DFT results

Compound & Space group & System & Theory & Remark & Result \\
\hline
Ba$_{2}$HgSb$_{2}$(100) & #36 & 9.7 Å slab & r2SCAN & - & EA 2.72 eV \\
Hf$_{4}$IrAs(101) & #124 & 4.2 Å slab & PBEsol & - & γ$_{surf}$ 1.88 J m-2 \\
K$_{2}$NaNbO$_{4}$(100) & #82 & 8.6 Å slab & HSE06 & - & EA 0.97 eV \\
IrCo4Ni3 & P3m1 & - & HSE06 & doubtful: the cells may be in different spin or electronic states, so their differences needn't come from the stated change & electronic DOS in a window of about ±0.2 eV centered on the Fermi energy 0.353 states/eV per atom; spin polarisation near the Fermi level -27.15 %; largest on-site spin moment 2.137 μ_B \\